Computed values

| Compound | Method | Remark | Result |
|---|---|---|---|
| BaF<sub>2</sub> (111) (Fm-3m) deposited on ZrN (100) (Fm-3m) | r2SCAN+rVV10 | an idealized interface; this method failed its lab check | inverse interface capacitance 1/C<sub>i</sub> (ions frozen) -7.0 m²/F; excess equivalent oxide thickness Δt<sub>eq</sub> at fixed ionic positions -2.4 Å |
| Li/c-BN (110) interface | r²SCAN | - | specific interfacial energy 2.55 J/m² |